Calculated properties

NbSn2 (I4/mcm) by AM05 (remark: doubtful: it includes the strain energy of another functional's geometry) → energy difference ΔE with respect to the Fddd phase 34.84 meV/atom